Simulation summary

Task: estimate the r2SCAN result for YZrGa$_{4}$ [Immm, orthorhombic].
Answer: ε$_{2}$ at 0.5 eV excluding the intraband (Drude) term 32, ε$_{2}$ at 0.75 eV excluding the intraband (Drude) term 21, ε$_{2}$ at 1 eV excluding the intraband (Drude) term 18, ε$_{2}$ at 1.25 eV excluding the intraband (Drude) term 18, ε$_{2}$ at 1.5 eV excluding the intraband (Drude) term 24 and ε$_{2}$ at 2 eV excluding the intraband (Drude) term 17